DFT results

manganese phosphide, thin film exposing the (001) face, about 9 Å thick by DFT-PBEsol → net magnetic moment 0.91 μB per atom
tetragonal NaAlSi(100) slab (space group P4/nmm), 4.1 Å film by RPBE+D3 (remark: doubtful: it includes the strain energy of another functional's geometry) → surface energy 0.82 J/m²
TiIrSi2 (space group P21/m), (010) surface, 8.0 Å film by DFT-PBEsol → density of states within about 0.2 eV of the Fermi level 0.620 states/eV per atom
3R-niobium disulfide, two-dimensional (2D) nanosheet, 2 layers by DFT (LDA) → work function 6.33 eV
orthorhombic SrBiO2I (space group Cmcm) by PBE+D3(BJ) (remark: doubtful: it includes the strain energy of another functional's geometry) → formation energy -2.01 eV per atom
orthorhombic ordered Ta0.5Nb0.5N (space group Pmm2), P atom occupying a N lattice site (PN) (next to 4 Nb and 2 Ta), 1 in 16 by SevenNet-l3i5 (machine-learned potential) → substitution energy 2.26 eV
triclinic Sr4Hf3NbO12 (space group P-1) by SevenNet-0 (machine-learned potential) → transverse speed of sound in a polycrystal 3.085 km/s, elastic Debye temperature 427.6 K
ordered BiSbSe0.5Te2.5, neutral Te vacancy (VTe) (site 3 of 5) in a sheet, 20-atom cell by RPBE (remark: doubtful) → net spin moment of the cell 0.047 μB
monoclinic WReSe4 (space group Cm) by PBE+D3(BJ) → mean spacing of the layers 6.426 Å
tetragonal copper(I) iodide by GLLB-SC → mean electron effective mass 0.23 electron masses [observed: CuI (γ, zincblende, F-43m): electron mass 0.3 m_e]
MoWSi4 (space group Cmmm), neutral Si vacancy (next to 3 Mo, 5 Si and 2 W), 36-atom cell by r²SCAN+rVV10 → density of states within about 0.4 eV of the Fermi level 0.293 states/eV per atom
CuGaSSe (space group Cc), I substituting for S, under +0.75% of biaxial strain in the (001) plane ({001} on the underlying tetragonal axes), 1 in 8 by vdW-DF-C09 (remark: doubtful: it includes the strain energy of another functional's geometry) → substitution energy 1.72 eV